α-stannous sulfide, Ir_Sn center, 1 in 16 / MACE-MPA-0 (machine-learned potential) / substitution energy 1.87 eV
Mo3Cu4Al4 (space group Cm), Ag substituting for Cu (site 4 of 4), 1 in 12 / r2SCAN+rVV10 / substitution energy 0.88 eV
Hf-Ir compound Hf₅Ir₃ (space group P6₃/mcm), Zr_Hf center (8-fold site), 1 in 20 / DFT (PBEsol) / substitution energy 0.05 eV
GeHfS (space group P4/nmm), Al_Ge center, 1 in 8 / DFT (PBEsol) / substitution energy 0.02 eV
hafnium vanadium oxide (HfV₃O₈) (space group Pmmm), Bi_V center (site 1 of 3), 1 in 9 / DFT (r2SCAN) / substitution energy 4.88 eV
AlB₂ (aluminium diboride) (space group P6/mmm), Rh_Al center, 1 in 18 / r2SCAN+SOC (remark: doubtful) / substitution energy 0.39 eV
Si5C (space group P2/m), Ga substituting for Si (site 3 of 5), 1 in 20 / DFT (PBEsol) / substitution energy 0.45 eV
rock-salt scandium monosulphide, In_Sc center, 1 in 27 / SG4 (remark: doubtful: it includes the strain energy of another functional's geometry) / substitution energy 4.00 eV